{"formula": "solid BiGa(tBu)3(Et)3", "case": "molecular crystal, sp. gr. P21/c, Z(primitive) = 4", "xc": "rev-vdW-DF2", "mean Ga-C bond length [Å]": 2.054, "mean Bi-C bond length [Å]": 2.283, "mean Bi-Ga bond length [Å]": 2.948, "shortest intermolecular C-H contact [Å]": 2.76, "shortest intermolecular H-H contact [Å]": 2.23, "shortest intermolecular C-C contact [Å]": 3.72}